Computed values

We ran LAK on r2SCAN geometries on an O atom (bonded to 2 Ga and 1 Zn; 3.44 Å from the defect) at interstitial H (charge +1; as a hydroxyl; nearest metals Ga at 2.3 Å, Ga at 2.6 Å, In at 2.7 Å, Ga at 2.9 Å and Ga at 3.1 Å) in InGaZnO4 in a low-density amorphous state at 4.75 g/cm³ (remark: such values missed their lab check; a learned potential made the glass; includes a lasting rearrangement of the glass) and found that its nuclear quadrupole coupling constant C_Q of ¹⁷O is 4.47 MHz.